DFT results

formula & space group & method & remark & density of states effective mass of holes calculated with the HSE06 hybrid functional [m0] \\
\hline
TlHoTe2 & R-3m & HSE06 with spin-orbit coupling where it matters, at 300 K & without spin-orbit coupling & 0.20 \\
SnIn$_2$ZnP$_4$ & I$\bar{4}$2m & HSE06 with spin-orbit coupling where it matters, at 300 K & - & 0.70 \\